Calculated properties

[r2SCAN+rVV10] AlSi₂Bi (space group Pm): volume = 23 Å³ per atom
[DFT (r2SCAN)] La3V4O12 (space group I4/mmm): volume = 12 Å³ per atom
[r2SCAN+rVV10] LaAl₂PBr₆ (space group Ccce): volume = 34 Å³ per atom
[r2SCAN0] lithium hexafluoroaluminate (space group Pm-3n): volume = 11 Å³ per atom